Calculated properties

r2SCAN, for one domain at 0 K run on half-Heusler IrZrSb finished: abs(d33) = 0.0 pC/N